{"compound": "MoMnFeAl", "space_group": "P4mm", "system": "Ti substituting for Mn, 1 in 8", "method": "LDA", "density of states within about 0.4 eV of the Fermi level [states/eV per atom]": 0.772}